Crystal & Symmetry & System & Method & Remark & Result \\
\hline
Al6PAs5 & P-4m2 & at 2 GPa & evGW0@r2SCAN & - & theoretical minimum vertical band gap 2.042 eV \\
Cu1 Ga1 Sr2 & R3m & - & r2SCAN meta-GGA & - & cell parameter a 4.376 Å; lattice parameter c 24.27 Å; density ρ 3.819 g/cm3; average nearest-neighbor distance 2.886 Å \\
MgHgS2 & R-3m & - & r2SCAN meta-GGA & - & density ρ 4.972 g/cm3; average nearest-neighbor distance 2.388 Å; cell parameter a 3.943 Å; lattice parameter c 21.51 Å; average nearest-neighbor distance at the 4-coordinate S site 2.534 Å \\
BeMg3Te4 & Cm & -1% uniaxial strain along [010] & r2SCAN meta-GGA & without LO-TO splitting & top zone-centre optical mode 426 cm⁻¹ \\
In3GaN4 & P-4m2 & - & HSE06 hybrid DFT & - & theoretical minimum vertical band gap 0.709 eV \\
Hf2V3Pt & R-3m & -0.75% uniaxial strain along [0001] & PET-OMAD-S (machine-learned potential) & - & volume 15.8 Å³/atom \\
Cd2 S2 Se3 Zn3 & Imm2 & -1.5% uniaxial strain along [010] & Stillinger-Weber (force field) & - & strain energy per atom 1.489 meV per atom; uniaxial stress (tension positive) -1.331 GPa \\
Cu1 Rh1 Sc1 Si2 & I-4m2 & - & PET-OMat-S (machine-learned potential) & - & bulk modulus K 137 GPa \\
Au1 Ca1 Cu1 Si2 & I-4m2 & - & r2SCAN meta-GGA & - & electron-phonon resistivity at 300 K 10.5 μΩ·cm \\
Ga1 Ni1 Ru2 & P4/mmm & - & HSE06 hybrid DFT & - & formation energy -0.10 eV/atom \\
Pb2Sn2SeS2Te & Cm & - & HSE06 hybrid DFT & - & formation energy -0.43 eV/atom \\
beta-arsenic telluride & - & +1.6% biaxial strain in the (0001) plane, other dimensions held & PET-OMAD-S+D3(BJ) (machine-learned potential) & - & strain energy per atom 4.890 meV per atom; average in-plane stress (tensile positive) 1.827 GPa \\
La2 Zn1 & Cmcm & - & HSE06 hybrid DFT & without LO-TO splitting & top zone-centre optical mode 124 cm⁻¹ \\
Na3 Nb1 O9 Ta2 & Cmmm & - & r2SCANh & - & theoretical bandgap 3.31 eV \\
ScAlN2 & R3m & +2% biaxial strain in the (0001) plane & HSE06 hybrid DFT & - & theoretical minimum vertical band gap 4.282 eV \\
CuZn2GaTe4 & I-42m & - & DFT (PBEsol) & without LO-TO splitting & top zone-centre optical mode 200 cm⁻¹ \\
Cu1 In2 Sn1 Sr1 & I4mm & on the lattice of SrAgIn2Sn & r2SCAN meta-GGA & - & average nearest-neighbor distance 2.881 Å; average nearest-neighbor distance at the 5-coordinate Cu site 2.738 Å \\
Hf2 N1 Zn1 & R-3m & - & RPA@r2SCAN & doubtful: it includes the strain energy of another functional's geometry & formation energy -0.95 eV/atom \\
Ga2 In3 P2 Sb3 & C2 & - & MACE-MPA-0 (machine-learned potential) & without LO-TO splitting & top zone-centre optical mode 321 cm⁻¹ \\
Ag1 Cu1 La2 & Fm-3m & - & r2SCAN+SOC & - & formation energy -0.17 eV/atom \\
Cd2 Mg3 S2 Se4 Zn1 & P1 & - & HSE06 hybrid DFT & - & formation energy -1.13 eV/atom \\
Fe1 Ga12 Ru3 & Amm2 & +3.6% biaxial strain in the (001) plane, other dimensions held & HSE06 hybrid DFT & - & lowest q = 0 optical phonon frequency ν_opt (minus sign if imaginary) 64.58 cm⁻¹ \\
Al2 C2 Ca1 & P-3m1 & -3.6% biaxial strain in the (0001) plane & HSE06 hybrid DFT & - & theoretical minimum vertical band gap 2.802 eV \\
Al1 La2 Pt1 & Amm2 & - & BEEF-vdW & - & N(E) within ~0.2 eV of EF 1.259 states/eV per atom; average band velocity magnitude at EF 2.066 10⁵ m/s \\